Simulation summary

Task: estimate the PBEsol result for TiVO4 in P-421m (+1.5% biaxial strain in the (100) plane).
Answer: density of electronic states g(E) within roughly 0.4 eV on either side of the Fermi level 0.396 states/eV per atom, spin polarisation near the Fermi level 86.96 %, highest spin moment of any atom 0.936 Bohr magnetons and average of the two in-plane principal stresses (tension taken as positive) 4.506 GPa